## diniobium carbide, (10-10)-cut slab, around 8 Å in thickness
GGA-PBEsol results
lattice constant a: 3.108 Å
lattice constant b: 4.944 Å
mean distance to the nearest neighbour: 2.135 Å
height between the outermost atoms: 6.659 Å